Compound; Symmetry; Theory; Result
K2AgAsBr6; Fm-3m; r2SCAN+rVV10, averaged at 300 K; average effective mass of holes 0.34 m₀
AgH3F4; R-3; r2SCAN+D4, averaged at 300 K; average effective mass of holes 16.23 m₀
LiSi2P3; Cc; r2SCAN, averaged at 300 K; average effective mass of holes 0.72 m₀
LuOI; P4/nmm; r2SCAN, averaged at 300 K; average effective mass of holes 0.67 m₀
InTeI; P3m1; r2SCAN+rVV10, averaged at 300 K; average effective mass of holes 1.75 m₀
In2AlAsSe3; P3m1; a calculation of effective masses (r2SCAN on HSE06+D3's structure, without spin-orbit coupling); "average effective mass of holes 0.91 m₀; electron density-of-states effective mass 0.12 m₀; m*_e along the lightest axis 0.12 m₀; effective electron mass m_n* in the direction of largest mass 0.14 m₀; energy of the next band above the CBM at the same k-point, relative to the CBM 1.51 eV; hole density-of-states effective mass 2.30 m₀"
BiRhTe; P213; r2SCAN, averaged at 300 K; average effective mass of holes 0.29 m₀
Hg3ZrS2Cl6; P21/c; a calculation of effective masses (r2SCAN on HSE06+D3's structure, without spin-orbit coupling); "average effective mass of holes 3.35 m₀; electron density-of-states effective mass 2.12 m₀; m*_e along the lightest axis 1.06 m₀; effective electron mass m_n* in the direction of largest mass 1.63 m₀; energy of the next band above the CBM at the same k-point, relative to the CBM 0.00 eV; hole density-of-states effective mass 4.75 m₀"